{"compound": "ordered TaGa0.5Al0.5(110) slab", "space_group": "Pmmm", "system": "11.6 Å film", "method": "SevenNet-0 (machine-learned potential)", "γ_surf [J/m²]": 1.64}
{"compound": "CuPt-ordered In0.5Al0.5P(11-20) slab", "system": "8.0 Å film", "method": "DFT-PBEsol", "γ_surf [J/m²]": 0.77}